Formula & Symmetry & Functional & Calculated E_gap [eV] \\
\hline
ordered Ba0.5Sr0.5In0.5Ga0.5Al & Imm2 & PBEsol & 0.00 \\
ScPdNi4 & F-43m & HSEsol & 0.00 \\